First-principles data

Compound & Symmetry & System & Functional & Remark & ⁶³Cu anisotropic hyperfine constant b (A∥ = a + 2b) [MHz] \\
\hline
BN & F$\bar{4}$3m, No. 216 & Cu incorporated on the B sublattice, charge -1, spin 1/2, about Cs symmetry, nucleus: Cu with 4 N at 1.81 to 1.82 Å, part of the defect and with the most spin & HSE06 & transition-metal guests' couplings missed their lab check; the orbital term is left out, and may be large & -174 \\
monoclinic HfO$_2$ & - & Cu-N pair (Cu$_{i}$–N$_{O}$), charge +1, spin 1/2, on the O site with 3 Hf at a mean 2.08 Å, about C1 symmetry, nucleus: Cu with 1 N at 1.90 Å, 3 O at 1.94 to 1.95 Å and 2 Hf at 2.52 to 2.54 Å, part of the defect and with the most spin & DD-PBE0 on HSE06 geometries & transition-metal guests' couplings missed their lab check; the orbital term is left out, and may be large & -227 \\